Computed values

When a Pb dopant on an In site (Pb_{In}) (site 3 of 6) in Al1 As4 In6 Sb3 (#8) (1/18 substitution) is calculated with r2SCAN+rVV10 (remark: doubtful), the substitution energy is 1.16 eV.
When a Ti dopant on a Nb site (Ti_{Nb}) (site 2 of 2) in Mo1 N6 Nb2 Zr3 (#156) (1/8 substitution) is calculated with r2SCAN, the substitution energy is -0.95 eV.
We ran PBEsol on a Ti dopant on a Mg site (Ti_{Mg}) in wurtzite magnesium telluride (1/24 substitution) and found that its substitution energy is 1.89 eV.
When a Ni dopant on a Pd site (Ni_{Pd}) (12-fold site) in As1 Hg1 Pd5 (#123) (1/20 substitution) is calculated with r2SCAN, the substitution energy is 1.01 eV.
When S substituting for O (site 4 of 4) in YScTa2O8 (C2) (1 in 16) is calculated with r2SCAN, the substitution energy is 4.47 eV.
When a Se dopant on a S site (Se_{S}) (site 2 of 3) in Pb3 S4 Sn1 (#31) (1/16 substitution) is calculated with PBEsol, the substitution energy is 0.09 eV.
We ran PET-OMAD-S+D3(BJ) (machine-learned potential) on La substituting for Ba in Ba2SrS3 (P-3m1) (1 in 18) and found that its substitution energy is 0.05 eV.
We ran optB88-vdW on a Pd dopant on a Bi site (Pd_{Bi}) in rhombohedral double perovskite Ba2BiTaO6 (1/4 substitution) (remark: doubtful: it includes the strain energy of another functional's geometry) and found that its substitution energy is 2.45 eV.
We ran LDA on an Ag dopant on a Si site (Ag_{Si}) in chalcopyrite magnesium silicon arsenide (1/16 substitution) (remark: doubtful: it includes the strain energy of another functional's geometry) and found that its substitution energy is 2.86 eV.
When a Cu dopant on a Mg site (Cu_{Mg}) in Cd1 Mg2 Te5 Zn2 (#119) (1/10 substitution) is calculated with LDA (remark: doubtful: it includes the strain energy of another functional's geometry), the substitution energy is 2.22 eV.
When a Cu dopant on an Au site (Cu_{Au}) in Au1 Ca1 Pd1 (#12) (1/12 substitution) is calculated with SOGGA (remark: doubtful: it includes the strain energy of another functional's geometry), the substitution energy is 0.63 eV.
We ran LAK on a Si dopant on an Al site (Si_{Al}) (site 3 of 3) in ordered Sc0.5Al0.5N (#12) (1/8 substitution) (remark: doubtful: it includes the strain energy of another functional's geometry) and found that its substitution energy is 2.61 eV.
We ran SCAN+rVV10 on Cd substituting for Pd (site 1 of 2) in D022 NbPd3 (I4/mmm) (1 in 27) (remark: doubtful: it includes the strain energy of another functional's geometry) and found that its substitution energy is 0.82 eV.
When a Zn dopant on a Si site (Zn_{Si}) in Ge1 Pd1 Ru1 Si1 (#31) (1/8 substitution) is calculated with r2SCAN, the substitution energy is 1.36 eV.
We ran PET-OMat-S (machine-learned potential) on a Si dopant on a P site (Si_{P}) in Ba1 Mg2 P2 (#139) (1/18 substitution) and found that its substitution energy is 2.29 eV.
When a F dopant on an O site (F_{O}) in Ba2 O6 Sn1 Zr1 (#139) (1/18 substitution) is calculated with PBEsol, the substitution energy is 1.17 eV.
When a Zn dopant on a Ga site (Zn_{Ga}) in Ga2 Rh3 V1 (#123) (1/8 substitution) is calculated with MACE-MPA-0 (machine-learned potential), the substitution energy is 0.28 eV.
We ran HSE06 on a Cd dopant on an Au site (Cd_{Au}) in Au1 Ba1 Ge1 Zn2 (#107) (1/5 substitution) and found that its substitution energy is 0.77 eV.
We ran HSE06 on P substituting for Se in Cd5Se2Te3 (Cm) (1 in 6) (remark: doubtful: it includes the strain energy of another functional's geometry) and found that its substitution energy is 2.46 eV.
When a N dopant on an O site (N_{O}) (6-fold site) in Ca1 Cd2 Cs2 O4 (#12) (1/12 substitution) is calculated with LDA (remark: doubtful: it includes the strain energy of another functional's geometry), the substitution energy is 5.11 eV.
We ran LDA on a Hf dopant on a Ti site (Hf_{Ti}) in Al16 Rh7 Ti6 (#225) (1/6 substitution) (remark: doubtful: it includes the strain energy of another functional's geometry) and found that its substitution energy is -0.28 eV.
When a Mg dopant on a W site (Mg_{W}) in scheelite-type calcium wolframate (1/8 substitution) is calculated with SOGGA (remark: doubtful: it includes the strain energy of another functional's geometry), the substitution energy is 9.48 eV.
We ran PBEsol on an Au dopant on an Ag site (Au_{Ag}) in Ag2 Hg1 Se2 (#2) (1/14 substitution) and found that its substitution energy is 0.00 eV.
When a Ge dopant on an As site (Ge_{As}) in As1 Ca1 F1 Mg1 O4 (#15) (1/4 substitution) is calculated with PBEsol, the substitution energy is 1.59 eV.